Computed values

Compound & Symmetry & System & Functional & Calculated smallest direct gap [eV] & lab value \\
\hline
Al4Se3S & P3m1 & - & B3LYP & 3.576 & - \\
ordered In₀.₂₅Al₀.₇₅N & Cm, #8 & fixed GaAl₃N₄ cell & r²SCAN & 3.488 & - \\
GaBP₂ & P3m1, #156 & (0001) biaxial strain, ε = +1% & GW (G0W0 from PBEsol) & 1.629 & - \\
CuAu-ordered GaP₀.₅As₀.₅ & - & - & B3LYP & 2.210 & GaP0.5As0.5 (alloy, F-43m): smallest direct gap 2.04 eV (polycrystal, 1e+17 carriers per cm³, 300 K, electroreflectance) \\